compound & symmetry & theory & result \\
\hline
lithium tetrafluoroaluminate (LiAlF4) & I-4m2, tetragonal & DFT-r2SCAN & mass density 2.77 g/cc; energy above the convex hull of competing phases 23 meV atom⁻¹; energy of cohesion 5.08 eV atom⁻¹ \\
magnesium manganese selenide (MgMn4Se5) & P63/mmc, hexagonal & r2SCAN+rVV10 & mass density 5.38 g/cc; energy above the convex hull of competing phases 12 meV atom⁻¹; energy of cohesion 3.94 eV atom⁻¹ \\
MnFeO(BO3) & Pnma & r2SCAN+U & modulus of elasticity in shear 59 GPa; tensile modulus 156 GPa \\
IrOF4 & C2221 & r2SCAN+rVV10 & largest local moment 0.89 μB; μ_0M_s 0.00 T; energy gain of the FM state over the most stable alternative spin configuration -178.6 meV per magnetic atom \\
Th5Ir2In4 intermetallic & Pbam, orthorhombic & DFT-r2SCAN & volume 26.4 Å³ per atom \\
potassium nickel platinum oxide (K2Ni2PtO6) & R3, rhombohedral & DFT-r2SCAN & heat of formation -1.20 eV atom⁻¹ \\
barium lanthanum manganese oxide (Ba2La2Mn4O11) & Cmmm, orthorhombic & r2SCAN+U & mass density 6.40 g/cc; energy above the convex hull of competing phases -23 meV atom⁻¹ \\
Sc5Hf5Ni9 intermetallic & I-4, tetragonal & DFT-r2SCAN & heat of formation -0.38 eV atom⁻¹ \\
cesium gold selenide (CsAuSe) & Cmcm, orthorhombic & DFT-HSE06 & calculated E_gap 2.58 eV \\
CaPtZn4Si2 & P4/mmm & DFT-r2SCAN & total magnetic moment per atom 0.00 μB/atom \\
NaCu2SbS4 & I-42m & DFT-HSE06 & calculated direct band gap 1.39 eV \\
cesium silver fluoride (CsAgF2) & P4/mmm, tetragonal & DFT-r2SCAN & heat of formation -1.97 eV atom⁻¹ \\
Eu2IrH6Cl & R-3m, rhombohedral & DFT-PBE & total magnetic moment per atom 1.40 μB/atom \\
AlBS3 & C2/m, monoclinic & r2SCAN+rVV10 & total magnetic moment per atom 0.00 μB/atom \\
nickel chloride (Ni3Cl8) & P-3m1, trigonal & DFT-r2SCAN & mass density 3.00 g/cc; energy above the convex hull of competing phases 191 meV atom⁻¹; energy of cohesion 2.92 eV atom⁻¹ \\
NaGeCl3 & R3c, rhombohedral & rev-vdW-DF2 & total magnetic moment per atom 0.00 μB/atom \\